Simulation summary

Calculations on Sr2RuNbO6 (strontium ruthenium niobium oxide) (P4/mmm) (at 1.5 GPa) with DFT-r2SCAN (remark: doubtful) yield a N(E) within ~0.2 eV of E_F of 0.144 states/eV per atom, a spin polarization near the Fermi level of -89.27 % and a largest local magnetic moment (spin contribution) of 0.611 μ_B. With PBE+U, we obtain for VIr2O6 (vanadium iridium oxide) (P42/mnm) a V/N of 10.8 A^3/atom.